compound, system, functional, remark, result
am-HfO2 with a surface F concentration of 6.7 at./nm², "Cl atom (bonded to Ti; Cl-Ti 2.20 Å) of intact adsorbed TiCl4, coverage 0.84 per nm²", r²SCAN ΔSCF on r²SCAN+rVV10 geometries, "not checked against measurements; one small patch, and a learned potential made the glass; the surface is metastable, as it has a lower form; a bond of the surface opens", "Cl 2p3/2 binding energy shift relative to Cl bonded to Ti in gas-phase TiCl4 -2.34 eV; Cl 2p3/2 CLS in the initial-state approximation, relative to Cl bonded to Ti in isolated TiCl4 molecules -0.99 eV; final-state relaxation contribution to the Cl 2p3/2 chemical shift from chlorine bonded to titanium in the free TiCl4 molecule -1.35 eV"
bare (111)-oriented iridium surface, "Cl atom (bonded to 3 Ir of the surface) of the adsorbed product of the step MoCl4* → MoCl3* + Cl* (earlier: MoCl5 dissociates at its bond to Cl), coverage 0.98 per nm²", PBEsol ΔSCF on r²SCAN+rVV10 geometries, not checked against measurements; the product may have lower forms, ΔBE(Cl 2p3/2) vs. Cl bonded to H in HCl(g) (adsorbate-free surface work function Φ added) -2.96 eV
bare (110)-oriented tantalum surface, "Cl atom (bonded to 3 Ta of the surface; one of 2 alike) of reacted Cl2 (split into 2 × Cl (on Ta)), coverage 0.81 per nm²", r²SCAN ΔSCF on r²SCAN+rVV10 geometries, not checked against measurements; other products may be lower, "Cl 2p3/2 XPS BE shift (ref. Cl bonded to Cl in Cl2 gas, adsorbate-free surface WF added) -3.31 eV; Cl 2p3/2 XPS shift, initial-state part (ref. Cl bonded to Cl in Cl2 gas, Φ of adsorbate-free surface added) 0.29 eV; final-state contribution ΔE_final to the Cl 2p3/2 BE shift from Cl bonded to a neighboring Cl in gaseous Cl2 (vacuum-referenced by adding the adsorbate-free surface's work function) -3.60 eV"
uncovered (111) face of Y2O3 in its bixbyite form, "Cl atom (bonded to Mo, and to Y of the surface; Cl-Mo 2.42 Å, Cl-surface Y 3.08 Å) of intact adsorbed MoO2Cl2, coverage 0.52 per nm²", HSE06 ΔSCF on r²SCAN+rVV10 geometries, "not checked against measurements; partly dissociated, with a bond stretched by over 18%; at best metastable, as a reacted form is lower", Cl 2p3/2 binding energy shift relative to Cl bonded to Mo in gas-phase MoO2Cl2 -2.28 eV
bare (110)-oriented tungsten surface, "Cl atom (bonded to 3 W of the surface) of the adsorbed product of the step AlCl3 → AlCl2* + Cl*, coverage 0.88 per nm²", PBEsol ΔSCF on r²SCAN+rVV10 geometries, not checked against measurements; the product may have lower forms, ΔBE(Cl 2p3/2) vs. Cl bonded to Al in AlCl3(g) (adsorbate-free surface work function Φ added) -1.86 eV
Ru(0001) surface with a 1/4 ML p(2×2) oxygen adlayer in hcp hollow sites, "Cl atom (in Cl4W; bonded to W, and to Ru of the surface) of reacted WCl6 (split into Cl4W (on O and Ru) and 2 × Cl (on Ru)), coverage 0.99 per nm²", PBEsol ΔSCF on r²SCAN+rVV10 geometries, not checked against measurements; other products may be lower, ΔBE(Cl 2p3/2) vs. Cl bonded to W in WCl6(g) (adsorbate-free surface work function Φ added) -1.21 eV
pristine surface of amorphous Al2O3, "Cl atom (in Cl3Zr; bonded to Zr, and to Al of the surface) of reacted ZrCl4 (split into Cl3Zr (on Al and O) and Cl (on Al)), coverage 0.90 per nm²", r²SCAN ΔSCF on r²SCAN+rVV10 geometries, "not checked against measurements; one small patch, and a learned potential made the glass; other products may be lower", "Cl 2p3/2 binding energy shift relative to Cl bonded to Zr in gas-phase ZrCl4 0.06 eV; Cl 2p3/2 CLS in the initial-state approximation, relative to Cl bonded to Zr in isolated ZrCl4 molecules 0.70 eV; final-state relaxation contribution to the Cl 2p3/2 chemical shift from chlorine bonded to zirconium in the free ZrCl4 molecule -0.64 eV"